Simulation summary

Ru(0001), with a quarter layer of O in hcp hollows (2×2), C atom (bonded to H, N and 2 C; one of 2 alike) of intact adsorbed SiH3(NiPr2), coverage 0.99 per nm² by r2SCAN ΔSCF on r2SCAN+rVV10 geometries (remark: not checked against measurements; at best metastable, as a reacted form is lower) → initial-state part of the C 1s shift (relative to C bonded to H, N and 2 C in gaseous SiH3(NiPr2), after adding the adsorbate-free surface's work function) 0.92 eV
p(2×1)-O/Mo(110) (0.5 ML, threefold hollow), C atom (in CH3AlCl; bonded to 3 H and Al) of reacted AlMe2Cl (split into CH3AlCl (on Mo and O) and CH3 (on Mo)), θ = 0.89 nm⁻² by r2SCAN ΔSCF on r2SCAN+rVV10 geometries (remark: not checked against measurements; other products may be lower) → initial-state part of the C 1s shift (relative to C bonded to 3 H and Al in gaseous AlMe2Cl, after adding the adsorbate-free surface's work function) 0.65 eV
monoclinic ZrO2(-111) hydroxylated to 4.5 bridged OH groups/nm², C atom (in C2F3O2; bonded to 3 F and C) of reacted CF3COOH (split into C2F3O2 (on Zr) and H (on O)), θ = 0.75 nm⁻² by r2SCAN ΔSCF on r2SCAN+rVV10 geometries (remark: not checked against measurements; other products may be lower) → initial-state contribution to the C 1s core-level shift relative to C bonded to 3 F and C in gas-phase CF3COOH -0.18 eV
SiO2/4H-SiC (polar faces, model 4), C atom (bonded to 3 Si at 1.78 to 1.79 Å; 2.1 Å from the defect's centre; 3.1 Å into the 4H-SiC from the interface at the C face (000-1) of 4H-SiC) at a Si vacancy (charge -3; spin moment 1 μB; 3.9 Å into the 4H-SiC from the interface at the C face (000-1) of 4H-SiC) in a stack by PBEsol ΔSCF on HSE06 geometries (remark: atoms' shifts narrowly missed their lab check; one small model of the interface) → C 1s initial-state shift referenced to the same atom without the defect -2.50 eV, final-state (screening) contribution to the C 1s binding energy shift relative to the same atom in the defect-free structure -0.34 eV
bare Co(0001), C atom (in C6H15NSi; bonded to 3 H and C; one of 4 alike) of reacted SiH3(NiPr2) (split into C6H15NSi (on Co) and 2 × H (on Co)), coverage 1.19 per nm² by r2SCAN ΔSCF on r2SCAN+rVV10 geometries (remark: not checked against measurements; other products may be lower) → initial-state contribution to the C 1s core-level shift relative to C bonded to 3 H and C in gas-phase SiH3(NiPr2) (work function of the adsorbate-free surface added) 1.17 eV
β-Ga2O3 (C2/m), carbon-carbon pair (C_O–C_O), charge +2, on the O site with 3 Ga at 1.84 to 1.94 Å, atom: C with 1 C at 1.25 Å and 1 Ga at 2.01 Å, part of the defect by r2SCAN ΔSCF (remark: such values missed their lab check) → C 1s initial-state CLS vs. C_i (q = +4) -6.04 eV
bare hexagonal La2O3(0001), C atom (in C2H6N; bonded to 3 H and N, and to La of the surface; C-N 1.47 Å, C-surface La 3.06 Å) of the adsorbed product of the step Hf(NMe2)4 → Hf(NMe2)3* + NMe2*, coverage 0.83 per nm² by r2SCAN ΔSCF on r2SCAN+rVV10 geometries (remark: not checked against measurements; the product may have lower forms) → initial-state (IS) shift of the C 1s core-electron binding energy from that of C attached to 3 H and N in gaseous Hf[N(CH₃)₂]₄ 0.13 eV
bare RuAl(110) surface, C atom (bonded to N and 3 C) of intact adsorbed tBuNH2, θ = 1.00 nm⁻² by r2SCAN ΔSCF on r2SCAN+rVV10 geometries (remark: not checked against measurements) → initial-state part of the C 1s shift (relative to C bonded to N and 3 C in gaseous tBuNH2, after adding the adsorbate-free surface's work function) 1.75 eV
adsorbate-free Rh(111), C atom (in C4H13NSi2; bonded to 3 H and Si; one of 4 alike) of reacted SiMe3(NHSiMe3) (split into C4H13NSi2 (on Rh) and 2 × CH3 (on Rh)), θ = 1.01 nm⁻² by r2SCAN ΔSCF on r2SCAN+rVV10 geometries (remark: not checked against measurements; other products may be lower) → initial-state part of the C 1s shift (relative to C bonded to 3 H and Si in gaseous SiMe3(NHSiMe3), after adding the adsorbate-free surface's work function) 1.62 eV
bare MgO(100), C atom (in C5H7O2; bonded to O and 2 C; one of 2 alike) of reacted acetylacetone (enol) (split into C5H7O2 (on Mg) and H (on O)), coverage 0.71 per nm² by r2SCAN ΔSCF on r2SCAN+rVV10 geometries (remark: not checked against measurements; other products may be lower) → initial-state part of the C 1s shift (relative to C bonded to O and 2 C in gaseous Hacac, 1.31, 1.38 and 1.49 Å from its heavy neighbours) -0.78 eV
bare TiN(100), C atom (bonded to 3 H and Ga, and to Ti of the surface) of intact adsorbed GaMe3, coverage 0.86 per nm² by r2SCAN ΔSCF on r2SCAN+rVV10 geometries (remark: not checked against measurements) → initial-state part of the C 1s shift (relative to C bonded to 3 H and Ga in gaseous GaMe3, after adding the adsorbate-free surface's work function) -0.13 eV
adsorbate-free W(110), C atom (in C6H15O3Si; bonded to 2 H, O and C; C-O 1.43 Å, C-C 1.51 Å) of reacted Si(OEt)4 (split into C6H15O3Si (on W) and C2H5O (on W)), θ = 0.88 nm⁻² by r2SCAN ΔSCF on r2SCAN+rVV10 geometries (remark: not checked against measurements; other products may be lower) → initial-state part of the C 1s shift (relative to C bonded to 2 H, O and C in gaseous Si(OEt)4, after adding the adsorbate-free surface's work function) 1.19 eV
bare Ir(111), C atom (in C2H6NSi; bonded to 3 H and N; one of 2 alike) of reacted SiH3(NMe2) (split into C2H6NSi (on Ir) and 3 × H (on Ir)), coverage 0.98 per nm² by r2SCAN ΔSCF on r2SCAN+rVV10 geometries (remark: not checked against measurements; other products may be lower) → initial-state part of the C 1s shift (relative to C bonded to 3 H and N in gaseous SiH3(NMe2), after adding the adsorbate-free surface's work function) 1.55 eV
clean Si-Co-Si trilayer-terminated CoSi2(111), C atom (bonded to H, 2 C and Zr; one of 5 alike) of intact adsorbed ZrCp(NMe2)3, θ = 0.91 nm⁻² by r2SCAN ΔSCF on r2SCAN+rVV10 geometries (remark: not checked against measurements) → initial-state part of the C 1s shift (relative to C bonded to H, 2 C and Zr in gaseous ZrCp(NMe2)3, after adding the adsorbate-free surface's work function) 2.13 eV
α-cristobalite SiO2 (101) with silanol number αOH = 4.9 nm⁻² (single silanols), C atom (bonded to H, 2 C and La; one of 12 alike) of intact adsorbed La(iPrCp)3, θ = 0.61 nm⁻² by r2SCAN ΔSCF on r2SCAN+rVV10 geometries (remark: not checked against measurements) → initial-state part of the C 1s shift (relative to C bonded to H, 2 C and La in gaseous La(iPrCp)3, 1.41, 1.42 and 2.85 Å from its heavy neighbours) 0.11 eV
amorphous Al2O3 surface with OH at an areal density of 7.2 nm⁻², C atom (bonded to 2 O and C) of intact adsorbed EtCOOH, θ = 0.90 nm⁻² by r2SCAN ΔSCF on r2SCAN+rVV10 geometries (remark: not checked against measurements; one small patch, and a learned potential made the glass; the surface is metastable, as it has a lower form) → initial-state part of the C 1s shift (relative to C bonded to 2 O and C in gaseous EtCOOH) 1.24 eV
clean C54 TiSi2(001) surface, C atom (in C2H6NSn; bonded to 3 H and N) of reacted Sn(NMe2)4 (split into C2H6NSn (on Si and Ti), 2 × C2H6N (on Ti) and C2H6N (on Si)), θ = 0.64 nm⁻² by r2SCAN ΔSCF on r2SCAN+rVV10 geometries (remark: not checked against measurements; the thin slab distorts; the surface is metastable, as it has a lower form; other products may be lower) → initial-state term of the C 1s BE shift against C bonded to 3 H and N in tetrakis(dimethylamido)tin(IV) vapour, after addition of the work function of the surface without the adsorbate 0.47 eV
amorphous HfO2 surface with OH at an areal density of 6.7 nm⁻², C atom (bonded to 2 O and C) of intact adsorbed tBuCOOH, θ = 0.84 nm⁻² by r2SCAN ΔSCF on r2SCAN+rVV10 geometries (remark: not checked against measurements; one small patch, and a learned potential made the glass; at best metastable, as a reacted form is lower) → initial-state part of the C 1s shift (relative to C bonded to 2 O and C in gaseous tBuCOOH) 0.65 eV
pristine p(2×2)-reconstructed Ge(100) with buckled dimers, C atom (bonded to 2 C and O) of intact adsorbed acetylacetone (enol), θ = 0.78 nm⁻² by r2SCAN ΔSCF on r2SCAN+rVV10 geometries (remark: not checked against measurements) → initial-state part of the C 1s shift (relative to C bonded to O and 2 C in gaseous Hacac, 1.25, 1.43 and 1.50 Å from its heavy neighbours) -0.25 eV
amorphous Si3N4 with 4.3 NH2 and 4.3 NH per nm², C atom (in CO; bonded to O, and to N and Si of the surface) of reacted CO (inserted into a surface Si-N bond), coverage 0.86 per nm² by r2SCAN ΔSCF on r2SCAN+rVV10 geometries (remark: not checked against measurements; one small patch, and a learned potential made the glass; the surface is metastable, as it has a lower form; other products may be lower) → C 1s BE shift, initial-state part (reference: C bonded to O in gas-phase CO) -1.75 eV
Si(100)-(2×1) with the dangling bond of every dimer atom saturated by one H, C atom (in C5H5Ru; bonded to H, 2 C and Ru; one of 5 alike) of the adsorbed product of the step Si-H* + RuCp2 → Si-Ru(C5H5)* + CpH, θ = 0.85 nm⁻² by r2SCAN ΔSCF on r2SCAN+rVV10 geometries (remark: not checked against measurements; the product may have lower forms) → initial-state part of the C 1s shift (relative to C bonded to H, 2 C and Ru in gaseous RuCp2) 1.45 eV
clean amorphous InGaZnO4, C atom (in C5HF6O2; bonded to O and 2 C; one of 2 alike) of reacted hexafluoroacetylacetone (enol) (split into C5HF6O2 (on In and Zn) and H (on O)), θ = 0.86 nm⁻² by r2SCAN ΔSCF on r2SCAN+rVV10 geometries (remark: not checked against measurements; one small patch, and a learned potential made the glass; other products may be lower) → initial-state part of the C 1s shift (relative to C bonded to O and 2 C in gaseous Hhfac, 1.23, 1.43 and 1.54 Å from its heavy neighbours) 0.76 eV
bare GaAs(110) surface, C atom (bonded to 3 H and O) of intact adsorbed MeOH, θ = 0.74 nm⁻² by r2SCAN ΔSCF on r2SCAN+rVV10 geometries (remark: not checked against measurements) → initial-state part of the C 1s shift (relative to C bonded to 3 H and O in gaseous MeOH) 1.41 eV
bare NiSi (010) substrate (Pnma axes, b < a, c), C atom (in C4F6, which has no bond to the surface; bonded to 2 F and 2 C; one of 2 alike) of reacted octafluorocyclobutane (split into C4F6 (with no bond to the surface) and 2 × F (on Si)), θ = 0.89 nm⁻² by r2SCAN ΔSCF on r2SCAN+rVV10 geometries (remark: not checked against measurements; the thin slab distorts; the surface is metastable, as it has a lower form; other products may be lower) → initial-state part of the C 1s shift (relative to C bonded to 2 F and 2 C in gaseous C4F8, after adding the adsorbate-free surface's work function) -0.12 eV